- Ba3Lu4O9 (space group R-3): MACE-MPA-0 (machine-learned potential) G_H 56.37 GPa, aggregate Young's modulus Y (VRH) 144.8 GPa, stiffness matrix element C11 201.5 GPa, stiffness matrix element C12 81.45 GPa, stiffness matrix element C13 55.07 GPa, stiffness matrix element C33 219.0 GPa
- RuO4 (space group No. 15), at p = 1.5 GPa: MACE-MPA-0+D3(BJ) (machine-learned potential) (remark: without LO-TO splitting) highest optical phonon frequency at Γ 939 cm⁻¹